DFT results

Q: What does PBEsol give for an individual Mn adatom on Pt(111) at +3% (tensile) in-plane biaxial strain?
A: The shortest adatom–Pt bond length at the global-minimum site is 2.46 angstrom, the adatom height at the lowest-energy site, relative to the outermost atom of the clean surface is 1.69 angstrom, the Bader charge at the preferred adsorption site is 0.81 e, the unsigned Hirshfeld spin moment of the adatom in its ground-state adsorption site is 4.23 Bohr magnetons and the energy cost of moving from the fcc to the hcp hollow is -0.033 eV.